First-principles data

1. AlAgIrLa₂ (P2₁/m, monoclinic): r2SCAN meta-GGA La 5d PDOS at EF (states/eV/La atom) 0.90, La 4f PDOS at EF (states/eV/La atom) 0.094, Ir 5d PDOS at EF (states/eV/Ir atom) 0.28, Ag 4d PDOS at EF (states/eV/Ag atom) 0.050, Al 3p PDOS at EF (states/eV/Al atom) 0.72
2. In₃Ag₈Sr₃ (Immm, orthorhombic): r2SCAN meta-GGA D(EF) 0.48 per eV per atom
3. HfCo6Zn5 (Cmmm): r2SCAN meta-GGA ρ × λ (worst axis) 26.1 ×10⁻¹⁶ Ω m²
4. V₂PdSe₂S₄ (C2/m, monoclinic): r2SCAN+rVV10 ρ × λ (worst axis) 387 ×10⁻¹⁶ Ω m²